Computed values

| compound | space group | method | result |
|---|---|---|---|
| Cd₂F₄H₃N | No. 166 | r2SCAN+rVV10 | mass per unit volume 4.84 g/cm^3; E_hull (compound itself excluded from the hull) 65 meV/atom; cohesive energy Ec 3.42 eV atom⁻¹ |
| SiTi₂ | No. 140 | DFT-PBEsol | mass per unit volume 4.53 g/cm^3; E_hull (compound itself excluded from the hull) 8 meV/atom; electronic DOS g(EF) 0.47 per eV per atom |
| Rb2FeSi3O9 | P-1 | r2SCAN+U | mass per unit volume 3.74 g/cm^3; E_hull (compound itself excluded from the hull) 48 meV/atom |
| NO₃Rb₂SrTa | No. 7 | r2SCAN+rVV10 | mass per unit volume 6.09 g/cm^3; E_hull (compound itself excluded from the hull) 98 meV/atom; cohesive energy Ec 5.33 eV atom⁻¹ |